Computed values

| crystal | space group | method | bulk modulus B_0 [GPa] |
|---|---|---|---|
| Hf2ZrN4 | Pnma | r²SCAN | 196 |
| Ba2Ni5Si4 | C2/m | r²SCAN | 74 |
| Y3Pd2In3 | P-62m | r²SCAN | 80 |
| BaLa2Ru | R-3m | r²SCAN | 21 |
| Na2Bi4O7 | P-1 | r2SCAN+rVV10 | 26 |
| HoCoGe3 | Cmmm | r²SCAN | 112 |
| TiMn2 | P6_3/mmc | r²SCAN | 87 |
| PrInTe2 | R-3m | r2SCAN+rVV10 | 31 |